- H-covered Si(100)-(2×1) at 1 ML (one H per dimer atom), reaction Si-H* + Hf(OMe)4 → Si-Hf(OMe)3* + MeOH (ligand exchange on a hydrogen-ended surface), periodic surface cell, 1.18 nm²: RPBE//r2SCAN+rVV10 (remark: not checked against measurements) E_ads before reaction (negative = bound) 0.56 eV, energy change on going from the separated reactants to the separated products 1.15 eV, reaction energy excluding product desorption (separated reactants to adsorbed products) 1.03 eV, energy of desorption of the gaseous product 0.12 eV